{"formula": "rhodium aluminide (RhAl)", "sg": "No. 221", "case": "freestanding nanowire (growth direction [110], diameter 1.2 nm), 36 atoms/cell, cell formula Al₁₈Rh₁₈, 300 K, I ∥ wire axis", "xc": "r²SCAN", "remark": "not checked against measurements; magnetic here, unlike the bulk, perhaps spuriously; another spin state competes", "G↑/(G↑ + G↓) in the ballistic limit (↑ = majority spin) [%]": 51}
{"formula": "niobium arsenide (NbAs)", "sg": "No. 109", "case": "unsupported (100) film with a thickness of 0.69 nm, made, conduction along [001] at 300 K, 4 atomic planes thick", "xc": "RPBE on rescaled r²SCAN geometries", "remark": "not checked against measurements; functionals differ widely on its moments", "G↑/(G↑ + G↓) in the ballistic limit (↑ = majority spin) [%]": 51}